First-principles data

r2SCAN gives an O atom (bonded to 2 In and 1 Ga; 2.73 Å from the defect) at an O vacancy (charge +2; the missing O was bonded to 2 In and 1 Ga; nearest metals In at 2.2 Å, Ga at 2.3 Å, In at 2.4 Å, In at 3.3 Å and Ga at 3.6 Å) in reduced-density amorphous InGaZnO₄ (ρ = 5.53 g cm⁻³) (remark: such values missed their lab check; a learned potential made the glass) a quadrupole coupling C_Q of ¹⁷O of 5.01 MHz and a field-gradient asymmetry η of 0.45.